DFT results

Calculations on the recoil ejection of SiF3 from the surface of H-terminated Si0.5Ge0.5(100)-(2×1) (one H per dimer atom) after addition of 4.9 HF per nm² (recoil group: whole SiF3, direction: outward normal, surface attachment: 1 Si-Ge bond, depth of group's Si below highest atom: 1.44 Å, cell: 1.22 nm², temperature: 0 K) with r²SCAN molecular dynamics (remark: not checked against measurements; may be off, as the trajectory didn't conserve energy well) yield an outward E_kin of SiF3(GeH2) after escape (estimate for 4.797 eV recoil) of 0.07 eV.